Crystal & Symmetry & Case & Method & Remark & Result \\
\hline
CH3CH(CH2)CH3 adsorbed on Al-terminated Al3Ti(110) & - & - & rev-vdW-DF2 & - & minimum adsorbate–surface C–Al distance 2.03 Å; C–C bond length in the adsorbate 1.53 Å \\
MoCl5 adsorbed on bare monoclinic HfO2(-111) & - & coverage 0.76 per nm², reacted: split into MoCl4 (on Hf and O) and Cl (on Hf), 1 Mo-Cl bond opened & HSE06-D3//r²SCAN+rVV10 & not checked against measurements; other products may be lower & reactive adsorption energy from the gas (negative if exothermic) -5.06 eV \\
isolated Cu adatom on Ru(0001) whose top layer contains Co at a fraction of 1/4 & - & - & DFT (PBEsol) & not checked against measurements; the added element's arrangement is assumed & minimum activation energy for surface diffusion by hopping 0.199 eV \\
Mo & Im-3m & - & RPBE on rescaled r²SCAN geometries & not checked against measurements & bulk ballistic conductance per unit area along [011] at room temperature 1.17 ×10¹⁵ S/m² \\
amorphous Ta2O5 with 4.7 OH per 100 Å² of surface & - & reaction OH* + BuSH → SBu* + H2O (BuSH = butanethiol), supercell area 1.27 nm², p_gas = 10 Pa & transition-state theory on rev-vdW-DF2//r²SCAN+rVV10 & this method missed its lab check on sticking probabilities; a lower path may exist; one patch of a glass that a learned potential made; the slab has a lower form & log10(net TOF / s⁻¹) at 150 °C, without competing reactions -1.4; log10(net TOF / s⁻¹) at 250 °C, without competing reactions -1.5; log10(net TOF / s⁻¹) at 350 °C, without competing reactions -1.5; log10(net TOF / s⁻¹) at 450 °C, without competing reactions -1.5 \\
gaseous BOCl & - & name: chlorooxoboron & ωB97X-D3(BJ) & - & ZPE correction 0.223 eV \\
gas-phase reaction TaO(OiPr)3 → TaO(OH)(OiPr)2 + propene & - & - & transition-state theory on CCSD(T)//PBE0-D3(BJ) & not checked against measurements & log10(k∞/s⁻¹) at 200 °C -12.9; log10(k∞/s⁻¹) at 300 °C -8.1; log10(k∞/s⁻¹) at 400 °C -4.6 \\
reaction [Ga(C3H4N2)(H2O)5]³⁺ + C3H4N2 ⇌ [Ga(C3H4N2)2(H2O)4]³⁺ + H2O in aqueous solution & - & ligand, in any protonation state: imidazole & LC-ωPBE-D3(BJ)/SMD//B3LYP-D4 with no outer waters & the same calculation in ωB97M-V/SMD missed its lab check; the method's mean absolute error on like measurements is 8.8 log units & log K for binding at 25 °C 6.7 \\
amorphous SiO2 with 4.1 OH per 100 Å² of surface & - & reaction O-H* + Mo(NtBu)2(NMe2)2 → O-Mo(NtBu)2(NMe2)* + HNMe2 (Mo(NtBu)2(NMe2)2 = bis(tert-butylimido)bis(dimethylamido)molybdenum), supercell area 1.45 nm², p_gas = 10 Pa & transition-state theory on HSE06-D3(BJ)//r²SCAN+rVV10 & r2SCAN+rVV10 missed its lab check on sticking probabilities; an upper limit; no saddle was found; one patch of a glass that a learned potential made; the slab has a lower form & log10(net TOF / s⁻¹) at 150 °C, without competing reactions 4.2; log10(net TOF / s⁻¹) at 250 °C, without competing reactions 4.1; log10(net TOF / s⁻¹) at 350 °C, without competing reactions 4.1; log10(net TOF / s⁻¹) at 450 °C, without competing reactions 4.0 \\
reaction Ir(EtCp)* + O* → Ir* + cyclo[C(CH2CH3)(O)CHCHCHCH]* on Ir(211) & - & - & rev-vdW-DF2 & this method puts whole depositions too far uphill & ΔE_rxn (species adsorbed separately) 0.98 eV \\
amorphous InGaZnO4 of low density (5.53 g/cm³) & - & O vacancy holding one H (charge 0; as H on metal; the missing O was bonded to 1 In and 2 Zn; nearest metals Zn at 1.3 Å, Zn at 2.1 Å, In at 2.1 Å, Ga at 3.1 Å and Zn at 3.7 Å) & LAK on r²SCAN geometries & not checked against measurements; a learned potential made the glass; it may ionize in a larger cell; this form is never the stable one in HSE06 & In, Ga and H hyperfine-induced ESR width (SD of the full spectrum about its centre) 422.3 mT; second-moment width √M_2 of the full In, Ga and H ESR hyperfine envelope omitting the nucleus with the largest share of M_2 29.0 mT; spin delocalization (participation ratio, fraction of the ~170-atom cell) 0.044 \\
4L MoSe2 in the AbA/CaC/AbA/BcB stacking sequence & - & stacking order: bottom → top, anions: uppercase & DFT-LDA & not checked against measurements & calculated band-gap energy 0.85 eV \\
amorphous InZnO_x (In/Zn = 1/1) & - & O atom (neighbours Zn at 1.92 Å (which has 4 O), Zn at 2.02 Å (4 O), In at 2.13 Å (6 O), Zn at 2.45 Å (5 O); 2.28 Å from the defect) at an O vacancy (charge 0; the missing O was bonded to 1 In and 3 Zn; nearest metals In at 1.5 Å, Zn at 1.7 Å, Zn at 2.4 Å, Zn at 2.4 Å and In at 3.4 Å) & r2SCAN meta-GGA & not checked against measurements; a learned potential made the glass; with the core hole its sign may differ & O 1s binding energy shift in the initial-state approximation, relative to the O mean in the pristine film -0.18 eV; initial-state O 1s core-level binding energy shift relative to the same atom in the defect-free structure 0.46 eV \\
gaseous Si(GeH3)(OMe)3⁻ & - & doublet, anion of: (germyl)trimethoxysilane & ωB97X-D3(BJ) & the ion is at best metastable & min. Hirshfeld spin population of one OCH3 group 0.02; highest single-ligand methoxide spin population (Hirshfeld analysis) 0.13 \\
CpH adsorbed on Si-terminated TiSi(210) (axes b < c < a) & - & - & rev-vdW-DF2 & - & zero-point energy change on adsorption (ΔZPE) 0.02 eV; q_Bader(ads) -1.01 e; ΔΦ (after minus before adsorption) at one adsorbate per 0.97 nm² -0.62 eV; highest harmonic vibrational frequency of the adsorbate 3117 cm^-1 \\
decomposition of adsorbed Co(CH2CHCH)(CO)3 to adsorbed Co(CO)3 and adsorbed CH2CHCH on Co/Si-terminated CoSi(100) & - & - & rev-vdW-DF2 & this method missed its lab check; no saddle, as the path falls straight to the products; the top lies below the separated reactants or products & energy barrier of the proposed pathway from the adsorbed reactant -0.09 eV \\
Ba-substituted perovskite SrTiO3 (4 Ba on Sr sites per 8 formula units) & - & one quasi-random cell, (110) film at +2% biaxial strain, space group Cc & HSE06 on r²SCAN+rVV10 geometries & not checked against measurements; for one orientation of the dopants & calculated band-gap energy 3.75 eV \\
Na3Pt4Ge4 & I-43m & r²SCAN geometry & HSE06 hybrid DFT & - & average Fermi velocity 7.08 ×10⁵ m/s \\
electron-impact ion-pair formation from gas-phase BBrI2 giving BBrI⁺ and I⁻ & - & - & B2GP-PLYP-D3(BJ)//ωB97X-D3(BJ) & not checked against measurements & thermochemical threshold at 0 K 7.32 eV \\
clean TiN(100) & - & ordered monolayer of the carboxylic acid C3H6O2 (R-COOH → RCOO* + ½ H2, R = ethyl), surface density 3.2 molecules per nm², 2 in each cell & rev-vdW-DF2 & not checked against measurements & ΔE_rxn per molecule (vs uncoated surface + gas, negative if favourable) -2.35 eV; monolayer formation energy per unit area from the uncoated surface and the gas (negative if favourable) -7.5 eV/nm²; bare-surface work function Φ_0 3.18 eV \\
outward migration of atomic hydrogen at the silicon-terminated (011) surface of IrSi & - & axes b < a < c, 1.3 H atoms/nm², from its most stable site 2.15 to 4.3 Å deep to that up to 2.15 Å deep, no tunneling & rev-vdW-DF2 + harmonic transition-state theory & not checked against measurements; a whole plane shifted sideways, so it may depend on the slab's size & log₁₀(k/s⁻¹) at 200 °C 8.8; log₁₀(k/s⁻¹) at 300 °C 9.5; log₁₀(k/s⁻¹) at 400 °C 10.0 \\
reaction AlH(N(CH3)2)2* → Al(N(CH3)2)2* + H* on Al/Co-terminated CoAl(110) & - & - & harmonic transition-state theory on r²SCAN+rVV10//rev-vdW-DF2 & the same calculation in rev-vdW-DF2 missed its lab check on barriers; the slab's lower magnetic state isn't used & log10 k_fwd (s⁻¹) at 200 °C 12.7; log10 k_fwd (s⁻¹) at 300 °C 13.0; log10 k_fwd (s⁻¹) at 400 °C 13.1; log10 of the reverse rate constant in s⁻¹ at 300 °C, per site at unit coverages 13.1; log10 of the reactive sticking probability at 300 °C 0.0 \\
bare (111) face of platinum & - & tetrakis(dimethylamido)hafnium adsorbed on a full inhibitor layer of ethanol (bound by EtOH → C2H5O* + ½ H2; 4.2 per nm²), lateral cell area: 1.67 nm² & r²SCAN+rVV10 & not checked against measurements; the reference layer relaxed to a lower form & ΔE_ads for the molecularly adsorbed state (negative = stable) -0.64 eV \\
monoclinic (P21/c) HfO2 with Gd on 6.25% and Ce on 3.12% of cation sites and compensating vacancies on 1.56% of O sites & - & zero pressure, one Hf29Gd2CeO63 SQS & r2SCAN meta-GGA & not checked against measurements & energy relative to the polar orthorhombic Pca2_1 phase -36.5 meV per formula unit \\